Compound  Space group  Case  Functional  Remark  Result
Ir(111) with no preadsorbed species  -  band of the skeletal bend at CH bonded to two C and Ir (mixed with the bend of IrH bonded to 9 Ir; the 3rd highest in wavenumber of 3 such; 2 modes per cell) at the reacting site before the step C5H5* + H* → CpH (earlier: CpH dissociates at a bond to H), slab model with a cell area of 1.0 nm²  r²SCAN+rVV10  not checked against measurements  infrared band strength per cell for out-of-plane polarisation 0.0 km/mol
elementary step CH₃CH₂CH₂* + * → CH₃CHCH₂* + H* on Pt(111)  -  -  RPBE//rev-vdW-DF2  not checked against measurements  reaction energy with each species adsorbed separately -0.13 eV
•Si≡O3 defect near the interface of SiO₂ on Si-strained Si₀.₇₅Ge₀.₂₅(110)  -  4.3 Å into the amorphous SiO2 from interface 2, total charge 0, reaction: Si-H + H′2 → Si-H′ + HH′  HISS  one path at one site in one model; the same calculation in HSE06 missed its lab check  E(initial) w.r.t. isolated passivated site (q = 0) + gas-phase H₂ 0.13 eV; energy of the transition state with respect to a lone neutral passivated site and a free H₂ molecule 2.86 eV; energy of the final state with respect to the neutral passivated site alone and a free H₂ molecule 0.23 eV
aqueous conversion of [ReO3(C3H3O4)(H2O)2] (distorted octahedral, singlet, ligand bound by 1 carboxyl O, protonated at carboxyl O) to [ReO3(C3H4O4)(OH)] (trigonal bipyramidal, singlet, ligand bound by 1 carboxyl O, protonated at carboxyl O ×2)  -  balanced by liquid water; ligand, in any protonation state: malonate  r²SCAN-D4/SMD//B3LYP-D4 with no outer waters  not checked against measurements  ΔG° at 25 °C -1.6 kJ/mol
the reaction Al(CH3CH(CH2)CH3)2(Cp)* → Al(CH3CH(CH2)CH3)2* + (Cp)* on Al/Cu-terminated θ-CuAl2(101)  -  -  r²SCAN+rVV10//rev-vdW-DF2  this method puts whole depositions too far uphill  reaction energy with each species adsorbed separately -0.30 eV
carbon  Fd3̄m, no. 227  iodine at a substitutional site (I_C), in the q = +1 charge state  HSE06 (partly with r²SCAN force constants) + T-matrix  not checked against measurements; from a small supercell, whose images affect the defect strongly; the force constants are rough  lowest resonant phonon-scattering frequency, sharp or broad, from the scattering phase shifts 5.8 THz
decomposition of Al(CH₃)₂Cl* to Al(CH₃)₂* + Cl* over Al/Co-terminated CoAl(110) in the presence of coadsorbed PF₃ (3.3 nm⁻²)  -  periodic surface cell of 0.91 square nanometres  harmonic transition-state theory on rev-vdW-DF2  this method missed its lab check on clean surfaces' barriers; an adsorbate has partly split; the saddle is mainly another motion than the bond's breaking; may be too fast, as any rise to the separated fragments isn't counted  log10 of the forward rate constant in s⁻¹ at 200 °C 10.6; log10 of the forward rate constant in s⁻¹ at 300 °C 10.9; log10 of the forward rate constant in s⁻¹ at 400 °C 11.1
Zn4SeS3  P-43m  F on Se's site, an ordered alloy  HSE06  -  F–Zn nearest-neighbour bond length for charge +1 2.06 Å; off-centre displacement of the F atom at charge +1 0.42 Å; F–Zn nearest-neighbour bond length for charge -1 1.96 Å; off-centre displacement of the F atom at charge -1 1.11 Å
wurtzite GaN  P63mc  B on Ga's site next to interstitial Be, charge +1, spin 1/2, about Cs symmetry  DD-PBE0 on HSE06 geometries  this charge is never the stable one  net spin magnetization summed over all B sites 0.49 electrons; net spin magnetization summed over all Be sites 0.02 electrons; net spin magnetization summed over all Ga sites 0.18 electrons; net spin magnetization summed over all N sites 0.30 electrons
3C-silicon carbide  -  substitutional silver on the silicon site (Ag_Si), 3C polytype, charge -2, spin 1/2, about C3v symmetry, nucleus: Si with 4 C at 1.82 to 1.90 Å, 4.97 Å from the atom with the most spin, mean of 3 alike  HSE06  the isotropic part lacks core polarization  ²⁹Si principal hyperfine coupling constant (smallest in magnitude) -2.61 MHz; middle principal silicon-29 HFC value by magnitude -2.79 MHz; largest-magnitude principal value of the ²⁹Si hyperfine tensor -5.17 MHz
a-In-Zn-O (cation ratio In:Zn = 1:2)  -  O atom (bonded to 2 In and 2 Zn; to 2 In and 3 Zn without the defect; 4.00 Å from the defect) at an O vacancy with one H 2.6 Å away (charge -1; as H on metal; the missing O was bonded to 2 In and 1 Zn; the metals nearest to the vacant site are Zn at 1.7 Å, In at 1.7 Å, In at 1.9 Å, In at 3.2 Å and Zn at 3.7 Å)  r²SCAN  such values missed their lab check; a learned potential made the glass; metals trap two of the electrons, and in HSE06 such forms are almost never as stable as charge +1  ¹⁷O quadrupolar coupling constant C_Q 2.22 MHz; quadrupole asymmetry parameter η 0.60
SiFCH₃ adsorbed on the Si-terminated Mo₅Si₃(110) surface  -  -  RPBE//rev-vdW-DF2  the same calculation in rev-vdW-DF2 missed its lab check  formation energy relative to CH₄(g), SiH₄(g), HF(g) and H₂(g) -1.13 eV
hydroxylated m-HfO₂(1̄11) with 2.3 terminal OH, 2.3 bridging OH and 2.3 H₂O per nm²  -  surface Hf atom (bonded to 6 O, and to F of the adsorbate; 2.7 Å below the adsorbate-free surface's top heavy atom; one of 2 alike) beside reacted hexafluorobutadiene (split into F (on Hf) and C4F5 (on O)), 0.76 nm⁻² coverage  HSE06 ΔSCF on r²SCAN+rVV10 geometries  its lab check passed, but had no case like this; its calibration, in a metal, may not carry over; other products may be lower; less sure for a transition metal in a compound  Hf 4f7/2 binding energy (referenced to the vacuum level of the adsorbate-free surface, calibrated to one measured line) 20.95 eV
ruthenium  P6₃/mmc, no. 194  randomly distributed substitutional Mg on Ru sites, c = 3.1/100 per lattice site  PBEsol  -  minimum interatomic distance r_min for Mg-Mg pairs 2.67 Å; smallest separation between any magnesium atom and its nearest ruthenium neighbour 2.65 Å; minimum interatomic distance r_min for Ru-Ru pairs 2.54 Å
IrAl  Pm3̄m, no. 221  substitutional tin on the aluminum site (Sn_Al)  r²SCAN  -  Bader charge on Sn 1.08 e; Sn site moment, m(Sn) 0 μB; trace of the relaxation volume tensor 8.5 Å³; shortest Sn-Ir interatomic distance 2.65 Å; shortest Sn-Al interatomic distance 3.03 Å
addition channel of the gas-phase MoO₂Cl₂ + HF reaction leading to MoO(OH)Cl₂F  -  -  PW6B95-D3(BJ)//ωB97X-D3(BJ)  not checked against measurements  ΔH‡ (298 K, singlet path, vs. separated reactants) 56.5 kJ/mol
adsorbed palladium cluster of 4 atoms on clean ZrN(100)  -  most favorable adsorption geometry found, cluster unreacted with the surface  r²SCAN+rVV10  this method missed its lab check; the program warned about an electronic state; this method wrongly makes the bulk metal magnetic  energy per atom relative to the bulk metal 0.55 eV
cleavage of the Si–N bond of the silicon nitride cluster model Si(NH₂)₂(OH)-NHSiH₃ by H₃PO₄ in aqueous solution  -  associative pathway, 6 additional explicit waters, etchant concentration 1 mol/L  ωB97M-V/C-PCM//B3LYP-D4  this method missed its lab check  ΔG(separated reactants → reactant complex) at 25 °C -6.9 kJ/mol; free energy of the Si–O bond-forming transition state TS1 relative to the isolated reactants at 25 °C 23.8 kJ/mol; Gibbs free energy at 25 °C of adduct intermediate Int1 referenced to the infinitely separated reactants -6.4 kJ/mol; relative Gibbs energy of TS2 (2 H transfers, 25 °C, separated reactants = 0) 15.1 kJ/mol; Gibbs free energy of the second intermediate (adduct) relative to the separated reactants at 25 °C -35.6 kJ/mol; G(TS3, Si-O forming) − G(separated reactants) at 25 °C 2.9 kJ/mol
gaseous Ti(CF3)Cl3  -  name: trichloro(trifluoromethyl)titanium  binary-encounter-Bethe (BEB) theory on Hartree-Fock orbitals with an ωB97M-V threshold  not checked against measurements  electron-impact ionization rate constant (Maxwellian EEDF, Te = 2 eV) 1.1e-16 m³/s
Ga dangling bond with N_3 back-bonding and an added F, near the Si₃N₄/Al₀.₂₅Ga₀.₇₅N interface on the polar faces  -  0.6 Å inside Al₀.₂₅Ga₀.₇₅N from interface 1, where its (0001) metal face meets Si₃N₄  r²SCAN  one site in one model; the site was built around H, so may be tight; a lower structure may be missing; the passivant also bonds to other atoms; not checked against measurements  defect passivation energy with a reservoir of F₂ molecules and a mid-gap Fermi level in Al₀.₂₅Ga₀.₇₅N (negative for an exothermic reaction) -4.75 eV; ΔE_pass for HF → 1/2 H₂ passivation (exothermic < 0), EF at midgap of Al₀.₂₅Ga₀.₇₅N -1.93 eV
monoclinic ZrO2  P21/c  La on Zr's site next to a vacancy of O, in its lowest form at each charge  HSE06  the supercell may bias an open shell's anisotropy; not checked against measurements  lowest principal elastic dipole moment at charge 0 (positive sign: defect expands the lattice) 4.3 eV; P2 (q = 0), elastic dipole tensor eigenvalue with P1 ≤ P2 ≤ P3 (positive for expansion) 12.0 eV; P1 in the 0 charge state (elastic dipole principal values ordered P1 ≥ P2 ≥ P3, positive for dilatation of the crystal) 16.3 eV
Co(iPr-dad)2 adsorbed on Co/Si-terminated CoSi(100) precovered with 2.6 CH3 per nm²  -  1.56 nm² cell, iPr-dad: 1,4-diisopropyl-1,4-diazabutadiene  rev-vdW-DF2  the program warned about an electronic state  total net Bader charge summed over the adsorbate atoms -0.04 e; Δφ on adsorption -0.73 eV; top harmonic vibrational frequency of the adsorbed species 3099 1/cm
aluminum nitride  -  complex of a nitrogen monovacancy and substitutional silicon on the aluminum site (V_N–Si_Al), charge +1, spin 1/2, about Cs symmetry, nucleus: Al with 4 N at 1.88 to 1.90 Å, 6.3 Å from the atom with the most spin, mean of 2 alike  PBEsol on HSE06 geometries  -  ²⁷Al CQ 1.49 MHz; spin-up minus spin-down electron count in the atom's Voronoi cell 0.006 electrons
gas-phase dissociative ionization e⁻ + AlCl(NMe2)2 → AlCl(NMe2) + NMe2⁺ (rearranged) + 2 e⁻  -  -  PBE0-D3(BJ)//ωB97X-D3(BJ)  not checked against measurements  Eth (thermochemical, 0 K) 9.55 eV
amorphous In2O3  -  O atom (bonded to 4 In; 3.44 Å from the defect) at interstitial H (charge -1; as H on metal; nearest metals In at 2.0 Å, In at 2.1 Å, In at 2.4 Å, In at 2.8 Å and In at 3.3 Å)  r²SCAN  not checked against measurements; a learned potential made the glass; usually not the lowest form at this charge; without the cell's charged background, about 0.2 eV higher per unit of positive charge; with the core hole its sign may differ  initial-state O 1s binding energy relative to the average for oxygen in the defect-free film 0.01 eV; change in the atom's initial-state O 1s binding energy on introducing the defect 0.07 eV
F atom migration along the coincidence-matched Rh(111)/TiN(111) heterointerface with N-terminated TiN  -  domain-matched at 16:13 surface unit cells, 13.9° twist, TiN carrying strains of -0.4% and -0.4%  PBEsol  the same calculation in r2SCAN missed its lab check; an idealized interface; metastable, as the host can rebuild around the defect; some host atoms leave their sites in the lowest form  E(F_i) − E(most stable F state there) 1.45 eV
a-InGaZnO₄ surface at a coverage of 6.9 OH/nm²  -  band of the O-H stretch of hydrogen-bonded OH bonded to two Zn (one mode per cell) at the reacting site after the step O-H* + AlMe3 → O-AlMe2* + CH4, slab model with a cell area of 1.2 nm²  r²SCAN+rVV10  such values missed their lab check in r2SCAN+rVV10; one small patch, and a learned potential made the glass; the product may have lower forms; rough for a hydrogen-bonded group  anharmonic frequency (Morse estimate) 3374 1/cm
TaI₅ on Al-terminated Al₃Ta(110) with 17.2 preadsorbed Al atoms per nm²  -  periodic surface cell of 1.4 square nanometres  rev-vdW-DF2  the surface itself rearranges  minimum adsorbate–surface Ta–Al distance 2.73 Å; minimum adsorbate–surface I–Al distance 2.84 Å; longest tantalum-iodine bond length in the adsorbate 3.03 Å
SiO2 on Si(001) (model 3)  -  Si dangling bond (backed by three Si, a centre of the Pb family) near the interface, 0.9 Å into the Si from interface 1, total charge 0, reaction: Si• + H2 → Si-H + H  HISS  one path at one site in one model; the same calculation in HSE06 missed its lab check  reaction energy at infinite separation of reactants and products 1.02 eV
single W adatom on Ni-substituted Cu(111) (Ni in 1/4 of the top layer)  -  -  r²SCAN+rVV10  the added element's arrangement is assumed  energy change when the adatom swaps with a surface atom -2.020 eV
interstitial carbon near the 4H-SiC(0001)/Al₂O₃ interface  -  1.7 Å into the 4H-SiC from interface 2, the C face, (000-1), of 4H-SiC against Al2O3, bonded to 2 C at charge +2, bonded to 2 C + 1 Si at charge -2  HSE06  one site in one model; includes a wider rearrangement of the stack; the defect moves or rebonds away from this site; not converged with the cell's size; this method missed its lab check  vertical (0 → -1) level relative to the valence band maximum of 4H-SiC 2.13 eV; E_relax after vertical transition (0 → -1) 0.46 eV; vertical (-1 → 0) level relative to the valence band maximum of 4H-SiC 1.18 eV; E_relax after vertical transition (-1 → 0) 0.48 eV; total mass-weighted displacement, 0/-1 0.9 amu^½ Å
hydroxylated α-Al2O3(0001), with 15.3 bridging OH per nm²  -  band of the symmetric Si-Cl stretch of Cl bonded to Si (mixed with the motion of the slab's own bonds; one mode per cell) at the reacting site after the step O-H* + SiCl4 → O-SiCl3* + HCl, 1.4 nm² cell  rev-vdW-DF2  the product may have lower forms  average interatomic distance in the bonds that stretch 2.078 Å